Calculated properties

We ran r2SCAN, against HSE06's band edges on a manganese-for-silicon substitution in Ge1 Mg2 N4 Si1 (Pmn2_1, #31) and found that its donor ionization energy ΔE_D from the conduction band edge is 2.12 eV, its acceptor ionization energy ΔE_A from the valence band edge is 2.58 eV and its distance of the deepest charge transition level from the closer band edge is 1.85 eV.
When N on S's site in SrSI (C2/m) is calculated with r2SCAN+rVV10, against HSE06's band edges, the donor ionization energy ΔE_D from the conduction band edge is 2.65 eV, the acceptor ionization energy ΔE_A from the valence band edge is 1.98 eV and the distance of the deepest charge transition level from the closer band edge is 1.71 eV.
We ran r2SCAN+rVV10, against HSE06's band edges on an interstitial chlorine atom in Bi2 Ca4 O1 (I4/mmm, #139) and found that its donor ionization energy ΔE_D from the conduction band edge is 1.07 eV, its acceptor ionization energy ΔE_A from the valence band edge is 0.36 eV and its distance of the deepest charge transition level from the closer band edge is 0.36 eV.
We ran r2SCAN, against HSE06's band edges on a cobalt-for-copper substitution in Cu2 S2 Se2 Si1 Zn1 (C2, #5) and found that its donor ionization energy ΔE_D from the conduction band edge is 1.17 eV, its distance of the deepest charge transition level from the closer band edge is 0.89 eV, its defect emission peak energy is 0.95 eV and its classical barrier for nonradiative carrier capture is 1.05 eV.
When an interstitial iron atom in zinc-blende SiC is calculated with r2SCAN, against HSE06's band edges, the donor ionization energy ΔE_D from the conduction band edge is 0.77 eV and the distance of the deepest charge transition level from the closer band edge is 0.82 eV.
We ran r2SCAN+rVV10, against HSE06's band edges on an osmium-for-vanadium substitution in O5 V2 (Pnma, #62) and found that its donor ionization energy ΔE_D from the conduction band edge is 0.92 eV and its distance of the deepest charge transition level from the closer band edge is 1.68 eV.
When Sn on P's site in zinc-blende InP (F-43m) is calculated with r2SCAN+rVV10, against HSE06's band edges, the donor ionization energy ΔE_D from the conduction band edge is 1.14 eV, the acceptor ionization energy ΔE_A from the valence band edge is 0.68 eV, the distance of the deepest charge transition level from the closer band edge is 0.68 eV, the defect emission peak energy is 0.50 eV and the classical barrier for nonradiative carrier capture is 0.27 eV.
When interstitial Ni in CdZnSi2P4 (I-4) is calculated with r2SCAN, against HSE06's band edges, the donor ionization energy ΔE_D from the conduction band edge is 1.68 eV and the distance of the deepest charge transition level from the closer band edge is 0.45 eV.